Within r2SCAN + SOC, Ni5PdPt6 (Immm) is found to have an orbital moments (spins along b, Pd) of 0.013 μB and an orbital moments (spins along a, Pd) of -0.018 μB. Within r2SCAN + SOC, VRhIrPt (Pmmm) is found to have an orbital moments (spins along a, Rh) of 0.014 μB, an orbital moments (spins along a, Ir) of 0.042 μB, an orbital moments (spins along a, Pt) of 0.018 μB, an orbital moments (spins along c, V) of -0.018 μB and an orbital moments (spins along c, Rh) of 0.019 μB. Within r2SCAN + SOC, MnFe₂Pd₉ (P4/mmm) is found to have an orbital moments (spins along c, Mn) of 0.013 μB, an orbital moments (spins along c, Fe) of 0.062 μB, an orbital moments (spins along a, Mn) of 0.013 μB and an orbital moments (spins along a, Fe) of 0.061 μB. Within r2SCAN + SOC, Mn2TaGe (I4/mmm) is found to have an orbital moments (spins along c, Mn) of 0.004 μB and an orbital moments (spins along a, Mn) of 0.020 μB. Within r2SCAN + SOC, Mn₂RhTe₆ (P3̄1m) is found to have an orbital moments (spins along c, Mn) of 0.062 μB, an orbital moments (spins along c, Te) of 0.030 μB and an orbital moments (spins along [1 −1 0], Te) of 0.026 μB. Within r2SCAN + SOC, Cr₃NiAs₄ (P2/m) is found to have an orbital moments (spins along [−0.29 0 1], Ni) of 0.046 μB. MgFe₂B₆ (Immm) was studied in r2SCAN + SOC, where its orbital moments (spins along a, Fe) equals 0.017 μB and its orbital moments (spins along c, Fe) equals 0.012 μB. MgFePd₄Ga₂ (P4/mmm) was studied in r2SCAN + SOC, where its orbital moments (spins along c, Fe) equals 0.052 μB and its orbital moments (spins along a, Fe) equals 0.048 μB.